SrAl6HfO12 [C2] (+1.5% biaxial strain in the (001) plane) was studied in PBE, where its cell volume per atom equals 13.1 Å³/atom.
Within BLYP, MgSn5O6 [P3m1] (remark: doubtful) is found to have an effective mass of electrons of 0.73 m_0.